* Cd₃BeSe₂Te₂ (P3m1): SevenNet-l3i5+D3(BJ) (machine-learned potential) bulk modulus 47 GPa
* SnSF₂ (P4/mmm): WC theoretical band gap 0.00 eV
* MgSi₃ (P6̄m2): GGA-PBE (remark: doubtful) mean Fermi velocity 10.87 10⁵ m/s
* MoW₃S₂Se₆, freestanding sheet: LAK theoretical smallest direct gap 1.643 eV